Crystal  Symmetry  Case  Theory  Remark  Result
CdO  Pm-3n  (111) surface, 7.2 Å film  N12  -  EA 4.45 eV
LiTiFePt  F-43m  -  PET-OMat-S (machine-learned potential)  without LO-TO splitting  highest optical phonon frequency at Γ 453 1/cm
MoNi5  P-62m  (10-10) surface, 3.8 Å film  r2SCAN  -  work function Φ 4.86 eV
Sr2OsO6  P-3  Na substituting for Sr, 1 in 6  WC  doubtful: it includes the strain energy of another functional's geometry  substitution energy 5.08 eV